a free-standing (001) film of 6 cation layers cut from polar orthorhombic (Pca21) HfO2, polar axis c, 1×2 cell, with 2 × (OH⁻ added on the positive face and H⁺ added on the negative face), doped with 1 Al for Hf and 1 F for O per 52 Å² cell, dopants in the middle layers | PBEsol on r2SCAN+rVV10 geometries (remark: not checked against measurements; includes a rearrangement of a face) | solution energy (taking up corundum and HF and giving off monoclinic HfO2 and H2O) -0.403 eV per Al